Simulation summary

Within r2SCAN, substitutional Br on the S site in a sheet of Mo2SSe2Te (16.7% Br) (remark: doubtful: the cells may be in different spin or electronic states, so their differences needn't come from the stated change) is found to have an electron work function of 3.7 eV.
Within LDA, the copper aluminum germanide Cu9Al2Ge in #123 is found to have an electronic density of states near the Fermi level (within about 0.4 eV) of 0.296 states/eV per atom.